First-principles data

hexagonal lanthana [P-3m1], hydrogen-zirconium pair (Hᵢ–Zr(La)), defect charge 0, O site with CN = 4, host d(O–La) = 2.37–2.45 Å
functional: r2SCAN
Bader charge of one La atom 3.4 Å from the defect center: 2.06 e
Bader charge of one O atom 3.5 Å from the defect center: -1.42 e
Bader charge of one O atom 3.6 Å from the defect center: -1.42 e
Bader charge of one La atom 4.3 Å from the defect center: 2.08 e
Bader charge of one O atom 4.4 Å from the defect center: -1.42 e
Bader charge of one La atom 4.4 Å from the defect center: 2.09 e